First-principles data

| Compound | Symmetry | System | Theory | Remark | Result |
|---|---|---|---|---|---|
| tetragonal MgCdPt2In2 | P-4m2 | - | vdW-DF-cx | - | formation energy -0.38 eV per atom |
| trigonal TlCdInI6 | P312 | - | MACE-MPA-0 (machine-learned potential) | - | bulk modulus 10 GPa |
| LiCuZn2 | Immm | - | vdW-DF2 | - | density of states within about 0.4 eV of the Fermi level 0.296 states/eV per atom |
| LiZnSO4F | C2/c | - | HSE | - | lowest optical phonon at the zone centre (negative if imaginary) -152.1 cm⁻¹ |
| tetragonal YZnGa5 | P4/mmm | - | SevenNet-0 (machine-learned potential) | - | lowest optical phonon at the zone centre (negative if imaginary) 23.47 cm⁻¹ |
| half-Heusler HfCoBi | - | - | PET-OMAD-S (machine-learned potential) | - | bulk modulus 131 GPa |
| EuGe2-type barium disilicide | - | - | WC | - | density of states within about 0.4 eV of the Fermi level 0.333 states/eV per atom |
| monoclinic Bi2InSbSe6 | Pm | - | r2SCAN+D3(BJ)-ATM | - | volume 29.0 Å³ per atom |
| monoclinic CoFCl | P2_1/m | - | r²SCAN | - | largest spin moment on one atom 2.632 μB |
| VTiSiGe3 | C2 | - | MS0 | doubtful: it includes the strain energy of another functional's geometry | formation energy -0.32 eV per atom |
| orthorhombic Mg4MnSe2Te3 | Imm2 | keeping the Cd4MnSe2Te3 lattice | HISS | - | largest spin moment on one atom 4.734 μB |
| cubic Cu4InSn | F-43m | - | PET-MAD-S 1.6 (machine-learned potential) | - | shear modulus (Hill average) 30.20 GPa; Young's modulus (Hill average) 82.01 GPa; elastic constant C11 120.0 GPa; elastic constant C12 84.33 GPa; elastic constant C44 42.96 GPa; Poisson's ratio (Hill average) 0.358 |